Relaxed structures from a DFT study of an extra H atom in amorphous W4N

They can include metastable forms, forms that only their symmetry keeps from distorting, and reference structures, such as a clean host or a free molecule. Many lattices were held, and may come from another functional. Learned potentials proposed many of the starting structures, and made any amorphous part.

A cell of the glass with one added H atom (1 H, 20 N and 80 W atoms), relaxed in r2SCAN:
101
Lattice="11.6266 -0.0855 0.0371 -0.0843 11.1101 -0.0422 0.0358 -0.0414 11.0282" pbc="T T T"
W 2.534 4.463 0.12
N 9.435 4.466 0.068
W 0.772 2.336 0.156
W 9.377 6.553 0.327
W 0.738 6.504 0.533
N 4.254 1.035 0.683
N 6.261 2.92 0.958
W 7.427 1.223 1.081
W 7.766 4.275 1.209
W 4.922 4.471 1.203
N 2.477 9.73 1.236
W 4.357 9.009 1.307
W 6.49 6.856 1.401
W 10.027 0.664 1.49
W 10.562 8.716 1.453
W 10.752 4.181 1.594
W 0.872 11.029 1.64
W 3.033 2.089 1.81
W 7.702 9.556 1.872
W 5.143 0.053 2.494
N 1.811 6.626 2.471
W 1.768 4.468 2.575
W 3.895 6.643 2.652
W 1.531 8.716 2.777
W 11.334 6.496 2.934
W 5.912 2.582 2.988
N 9.306 8.93 3.024
W 8.547 6.879 3.139
W 0.27 2.1 3.166
W 8.943 3.008 3.231
N 9.924 1.137 3.574
W 6.096 8.282 3.643
W 7.805 0.538 3.706
N 2.388 2.581 3.659
W 6.564 5.208 3.729
W 10.795 10.448 3.923
W 2.217 0.273 4.077
W 3.933 4.175 4.065
W 3.678 9.205 4.317
W 11.218 4.312 4.394
N 10.022 6.131 4.38
W 1.876 6.494 4.646
N 4.997 2.521 4.851
W 8.406 9.174 4.895
W 5.275 0.487 5.006
W 4.718 6.663 5.186
W 8.764 4.729 5.414
W 0.919 9.04 5.446
N 10.43 9.05 5.423
W 7.032 2.683 5.456
W 1.673 3.118 5.458
W 9.869 1.804 5.566
W 7.274 6.94 5.931
N 1.1 5.085 5.956
W 0.694 0.749 6.077
W 10.029 7.171 6.18
W 7.691 0.036 6.449
W 5.697 9.258 6.468
W 4.384 2.874 6.721
W 3.194 5.223 6.746
W 3.071 8.077 6.735
W 3.243 10.841 6.655
W 10.983 4.107 7.02
W 6.321 4.768 7.162
W 10.195 9.961 7.234
N 0.892 2.615 7.316
W 0.595 6.644 7.26
N 9.328 0.839 7.469
W 8.465 2.843 7.758
N 3.744 1.398 7.934
W 5.715 0.768 7.977
W 8.109 8.506 7.982
W 5.139 7.008 8.076
N 0.091 0.066 8.191
W 9.096 5.84 8.152
W 1.261 9.466 8.231
N 6.076 8.803 8.403
W 10.845 1.901 8.47
W 1.857 1.126 8.615
W 1.805 3.879 8.654
N 7.598 4.336 8.738
W 2.358 6.808 9.125
W 4.127 9.325 9.1
W 4.399 4.63 9.192
W 8.257 0.47 9.287
W 10.837 7.805 9.314
W 10.923 4.647 9.682
H 8.357 6.585 9.731
N 1.191 5.332 9.925
W 3.855 2.25 9.959
W 6.599 2.894 9.959
W 6.728 5.677 10.027
W 11.253 10.837 10.257
W 6.533 8.53 10.393
W 9.139 9.378 10.416
W 5.568 0.003 10.594
W 2.736 -0.02 10.725
W 9.547 2.383 10.716
W 4.278 6.875 10.829
W 1.532 8.741 10.756
N 7.402 10.465 10.948

A cell of the glass with one added H atom (1 H, 20 N and 80 W atoms), relaxed in r2SCAN:
101
Lattice="11.2217 -0.2864 0.2374 -0.2879 11.0609 -0.0119 0.238 -0.0116 11.4407" pbc="T T T"
W 9.333 8.041 0.343
W 7.317 10.534 0.407
N 10.663 2.952 0.533
W 2.902 8.669 0.495
W 6.389 2.242 0.57
W 4.513 10.929 0.805
W 6.161 8.266 0.857
W 4.739 4.515 1.026
W 9.984 10.489 1.054
W 8.656 3.67 1.223
W 1.907 0.338 1.282
W 0.052 5.018 1.283
N 6.766 4.433 1.374
N 10.565 6.703 1.418
N 7.89 7.169 1.567
W 2.415 6.137 1.668
W 2.26 3.218 1.871
W 0.536 8.57 1.93
N 4.557 9.124 1.86
W 10.78 1.971 2.358
W 8.27 1.067 2.647
W 4.352 1.696 2.617
W 8.116 9.065 2.788
W 6.799 6.037 2.94
W 4.549 7.313 2.875
W 2.985 9.866 3.009
W 9.421 6.725 3.142
N 0.993 10.292 3.087
W 6.504 3.405 3.207
W 5.802 10.262 3.292
W 9.407 4.138 3.626
W 3.959 4.756 3.619
W 10.256 10.595 3.616
W 1.046 4.153 3.833
W 1.425 1.222 3.944
N 0.144 7.777 3.925
W 2.231 6.966 4.147
H 10.878 5.027 4.524
W 6.124 1.39 4.854
W 3.236 2.653 4.954
W 1.237 9.384 5.016
W 8.32 -0.159 5.141
W 9.718 8.497 5.137
W 3.862 0.199 5.186
W 10.06 1.968 5.196
N 6.768 3.25 5.245
W 6.969 8.353 5.159
W 4.192 8.787 5.217
W 7.569 5.119 5.466
W 4.964 6.343 5.539
W 0.097 6.529 5.64
N 9.067 3.667 5.707
W 2.394 4.918 6.114
W 5.129 3.871 6.235
W 0.949 2.58 6.442
W 10.579 10.76 6.5
N 6.819 6.755 6.569
N 0.451 4.741 6.732
W 5.81 10.544 6.671
W 2.59 7.482 6.821
N 2.976 1.103 6.919
W 7.675 2.465 6.979
N 1.087 9.978 6.979
W 8.822 7.048 7.099
N 9.861 8.869 7.231
W 9.722 4.42 7.482
W 3.133 10.075 7.519
W 8.082 9.808 7.575
W 5.359 7.968 7.724
W 4.737 1.43 8.055
N 4.328 3.497 8.052
W 3.958 5.592 8.225
W 1.296 0.521 8.331
W 9.95 1.591 8.304
W 0.188 8.622 8.279
W 6.918 5.694 8.441
W 1.069 5.938 8.396
N 0.665 2.533 8.674
N 6.589 2.358 8.758
W 2.515 3.3 8.96
W 7.485 0.603 9.241
W 2.928 7.969 9.43
W 9.557 6.269 9.581
W 8.174 3.423 9.664
W 7.5 8.256 9.694
N 9.604 8.304 9.739
W 5.271 9.762 9.719
W 5.398 3.798 9.827
W 9.702 10.354 9.866
W 3.327 0.047 10.075
W 10.999 3.904 10.115
W 4.982 6.728 10.47
W 0.917 9.762 10.613
W 0.905 1.701 10.824
W 2.67 5.056 10.763
N 6.352 0.494 10.894
N 9.207 4.761 10.932
W 0.748 7.082 10.914
W 9.407 1.554 11.246
W 7.343 5.799 11.18
W 3.802 2.317 11.28

A cell of the glass with one added H atom (1 H, 20 N and 80 W atoms), relaxed in r2SCAN:
101
Lattice="11.3668 0.1282 0.0085 0.1255 11.105 -0.0033 0.0066 -0.0016 11.4419" pbc="T T T"
W 9.278 6.874 0.11
W 5.972 9.05 0.148
N 10.88 2.021 0.162
W 3.647 7.585 0.155
W 0.982 0.461 0.263
W 6.422 0.721 0.436
W 9.272 0.757 0.399
W 5.907 5.951 0.361
N 4.344 1.379 0.643
W 7.939 4.39 0.937
W 11.105 9.286 0.946
W 4.837 3.228 1.358
W 1.734 3.633 1.628
W 8.252 9.392 1.553
N 11.139 11.104 1.821
N 7.886 0.355 1.861
N 1.253 5.741 1.932
W 3.482 5.617 1.985
W 2.774 1.28 2.071
W 10.527 5.354 2.107
W 1.686 7.84 2.171
W 11.015 1.993 2.277
N 9.55 3.606 2.267
W 3.755 9.518 2.251
W 5.896 7.825 2.488
W 7.912 2.267 2.566
W 8.412 6.852 2.726
H 7.8 5.01 2.793
W 5.951 4.988 3.12
N 9.359 8.83 3.068
W 6.439 10.844 3.144
W 1.151 10.66 3.347
N 9.541 1.52 3.604
W 3.567 3.539 3.861
W 1.078 5.09 3.99
W 10.922 8.129 3.957
N 1.632 7.121 4.233
W 3.782 0.302 4.308
W 5.785 2.239 4.342
W 10.08 3.404 4.381
W 3.754 6.471 4.397
W 1.374 2.319 4.657
W 5.157 8.934 4.722
W 8.042 9.182 4.652
W 2.445 8.925 4.876
W 7.548 4.086 5.011
W 8.293 1.322 5.135
W 9.678 5.959 5.06
W 6.734 6.834 5.053
W 5.137 4.612 5.942
W 11.048 9.731 5.911
N 9.69 11.101 5.864
W 6.207 0.093 6.062
W 1.709 0.12 6.204
W 1.036 6.829 6.189
W 2.508 4.576 6.349
W 3.877 2.001 6.412
W 10.824 1.517 6.468
W 11.361 4.271 6.664
W 4.031 7.231 6.816
W 4.228 10.018 6.836
N 10.612 6.137 6.888
W 9.234 7.773 6.936
W 8.899 3.348 7.105
W 6.718 8.609 7.205
W 6.385 2.696 7.346
W 7.459 5.679 7.285
N 11.34 8.377 7.372
W 8.564 0.255 7.744
N 4.897 0.729 7.704
W 1.85 9.026 7.742
W 1.641 2.333 7.871
W 3.864 3.895 8.479
N 9.997 10.057 8.739
W 3.062 0.164 8.84
W 9.961 5.687 8.801
W 0.31 11.026 8.765
W 5.442 5.963 8.884
W 10.392 2.628 8.972
W 2.491 6.713 9.046
W 6.154 10.806 9.084
W 4.328 8.678 9.224
N 0.462 6.385 9.311
W 1.069 4.442 9.383
W 7.613 7.531 9.449
W 10.947 8.346 9.433
N 1.442 1.223 9.704
W 8.033 1.827 9.766
W 7.904 4.62 9.756
N 6.048 1.485 10.01
W 8.716 10.041 10.23
W 5.7 3.399 10.289
N 5.625 7.424 10.363
W 2.979 2.276 10.682
W 1.742 9.148 10.66
W 3.415 4.912 10.894
N 1.556 3.681 11.129
W 10.452 3.948 11.239
N 7.981 8.455 11.26
W 3.92 10.697 11.347
W 0.694 6.521 11.408
